r2SCAN+rVV10 run on Pb₂Ca (No. 141) finished: volume per atom = 29.2 Å^3/atom
r2SCAN meta-GGA run on CuZn2AlO4 (I-42m) finished: ΔE_f = -1.85 eV per atom
r2SCAN meta-GGA run on (211)-oriented AlAg₃Mg₄ surface (No. 229) finished: E_vac − E_F = 3.94 eV
r2SCAN meta-GGA run on (211)-oriented bcc niobium surface finished: E_surf = 2.53 J/m2 [measured: Nb (Im-3m): mean surface energy = 2.1 J/m² (high temperature, printed temperature unit doubtful)]
r2SCAN meta-GGA run on Ag3Al (P4/nmm) finished: net magnetic moment μ = 0.00 Bohr magnetons per atom
optB86b-vdW run on AsS₂ (No. 5) finished: net magnetic moment μ = 0.00 Bohr magnetons per atom
r2SCAN meta-GGA run on Hf₄YN₆ (No. 12) finished: compression modulus = 207 GPa
r2SCAN meta-GGA run on Y₃AsTe₂ (No. 139) finished: volume per atom = 27.9 Å^3/atom